Computed values

(101)-oriented alpha-cristobalite SiO₂ with 4.9 Q3 Si-OH surface sites per nm², band of the O-H stretch of weakly hydrogen-bonded OH bonded to Si (the lower in wavenumber of 2 such; one mode per cell) at the reacting site before the step Zr-O-H* + HfCl4 → Zr-O-HfCl3* + HCl (earlier: ZrCl4 binds at O-H and loses Cl as HCl, then H2O replaces the grafted group's Cl with OH, releasing HCl (three times)), 1.6 nm² cell by PBEsol (remark: not checked against measurements; rough, from few k-points) → infrared intensity (per cell, summed over both in-plane directions) 530 km/mol